DFT results

Ge, In_Ge–Vac_Ge, lattice fixed at experiment, -2 charge state, S = 1/2, symmetry close to C2h by HSE06 (remark: probably depends on the cell's size; sensitive to the k-mesh) → total spin population on the Ge atoms 1.00 electrons, total spin population on the In atoms 0.00 electrons
zinc-blende Si₀.₅Ge₀.₅, vanadium in an interstitial position, ordered alloy phase, nearly tetrahedral (~Td) spin-3/2 center, charge state +2 by HSE06 → total spin population on the Ge atoms 0.45 electrons, total spin population on the Si atoms 0.06 electrons, total spin population on the V atoms 2.49 electrons